* (01-12) facet of InF3, ligand transfer F* + Ga(CH3)3 → CH3* + GaF(CH3)2, which hands CH3 to a top In atom (originally bonded to 6 F), 1.17 nm² cell: ωB97M-V//r2SCAN+rVV10 (remark: not checked against measurements; a ligand has nearly transferred in the adsorbed state) binding energy of the reactant on the surface before reaction (negative if bound) -1.28 eV
* NH2/NH-terminated β-Si3N4(10-10) (4.5 NH2/nm², 4.5 NH/nm²), etch step (*N)3Si(NH2) + HCl(g) → (*N)2SiCl(NH2) + *NH (HCl breaking the Si-N back bond), 1.32 nm² cell: HSE06-D3(BJ)//r2SCAN+rVV10 (remark: not checked against measurements; a proton is already shared or passed in the adsorbed state) initial-state adsorption energy E_ad (negative for binding) -1.57 eV